According to rVV10, S₂Se₆Ta₃W (P3m1) (remark: doubtful) has a DOS near E_F (about ±0.4 eV) of 0.509 states/eV per atom.
According to PET-MAD-S 1.6 (machine-learned potential), dhcp Al (P63/mmc) (started as P63/mmc) has a bulk modulus of 86 GPa. In the lab, Al (Fm-3m) shows a bulk modulus of 75.2 GPa.